First-principles data

Task: estimate the r2SCAN meta-GGA result for a (010)-oriented surface of Ba3MoO6 (space group C2/m) (d_slab = 9.1 Å) (remark: doubtful: the cells may differ in a second way, such as a distortion that only some of them made, so their differences needn't come from the stated change).
Answer: surface energy 0.9 J/m²